Calculated properties

quartz (SiO2) in No. 154, point defect Cd_{Si}, charge -1, spin 1/2, about C1 symmetry, nucleus: Cd with 4 O at 2.03 to 2.40 Å, part of the defect, 2.4 Å from the atom with the most spin
functional: DFT-HSE06
remark: the isotropic part lacks core polarization
isotropic ¹¹¹Cd hyperfine coupling a: 22.7 MHz
axial ¹¹¹Cd hyperfine coupling b (A∥ = a + 2b): 1.27 MHz

slab model of the orthorhombic Pca21 HfO2 (111) surface (free-standing, 5 cation layers), polarization along c, HCl adsorbed on both sides, 3 per side per 45 Å² surface cell
functional: PBEsol on r2SCAN+rVV10 geometries
remark: not checked against measurements; sensitive to the arrangement of H
vacuum level at the polarization's positive face minus that at its negative face: -2.09 eV